Computed values

Calculations on Li₆AsSb [P6̄m2, no. 187] with PBEsol yield a lattice parameter a of 4.496 Å, a c lattice constant of 8.002 Å, a density ρ of 2.825 g cm⁻³ and a mean NN distance of 2.583 Å.
With HSE06, we obtain for Ga₄AlBAs₆ [P3m1, no. 156] (under biaxial strain of -1% in the (112̄0) plane) a lattice parameter a of 3.891 Å, a c lattice constant of 19.08 Å, a density ρ of 5.046 g cm⁻³, a mean NN distance of 2.338 Å, a shortest Ga nearest-neighbour distance of 2.403 Å and a longest center-to-vertex distance in the Ga coordination polyhedron of 2.436 Å.